Calculated properties

KRbP6 (I422)
functional: evGW@r2SCAN
calculated VBM–CBM gap: 3.10 eV

SnMnLi2Se4 (I-4)
functional: HSE06 hybrid DFT
calculated VBM–CBM gap: 2.58 eV
measured: SnMnLi2Se4 (orthorhombic): band gap = 2.03 eV